{"formula": "In₆S₂Se₃Te", "case": "nanosheet", "xc": "WC", "remark": "doubtful", "IP [eV]": 5.95}
{"formula": "Hf₂S₃Se₅Zr₂", "case": "nanosheet", "xc": "GGA-PBEsol", "IP [eV]": 5.70}
{"formula": "GeSb₂Te₄", "case": "nanosheet", "xc": "GGA-PBEsol", "remark": "doubtful", "IP [eV]": 4.25}
{"formula": "Bi2Te3", "case": "sheet", "xc": "DFT-LDA", "IP [eV]": 5.53}
{"formula": "Bi₅S₉Sb", "case": "nanosheet, +1% in-plane biaxial strain", "xc": "HSE03", "IP [eV]": 6.54}
{"formula": "HfSTe", "case": "nanosheet, +1% in-plane biaxial strain", "xc": "r2SCAN meta-GGA", "remark": "doubtful", "IP [eV]": 4.98}
{"formula": "In3GaSe3S", "case": "sheet", "xc": "r2SCAN meta-GGA", "remark": "doubtful", "IP [eV]": 6.29}
{"formula": "ordered W₀.₂₅Mo₀.₇₅O₃", "case": "nanosheet", "xc": "HSE06 hybrid DFT", "remark": "doubtful", "IP [eV]": 9.14}
{"formula": "SSb₂Te₂", "case": "nanosheet", "xc": "GGA-PBE", "remark": "doubtful", "IP [eV]": 5.62}
{"formula": "PtS₃SeTi", "case": "nanosheet, lattice parameters set to SnPtS₃Se values", "xc": "GGA-PBE", "remark": "doubtful", "IP [eV]": 6.23}
{"formula": "Sb4Se3Te3", "case": "sheet, +1.5% biaxial strain in its plane", "xc": "GGA-PBEsol", "IP [eV]": 5.26}
{"formula": "As4P3Br3", "case": "sheet, +2.4% uniaxial strain along a shortest lattice vector", "xc": "HSE06@PBE", "remark": "doubtful", "IP [eV]": 5.78}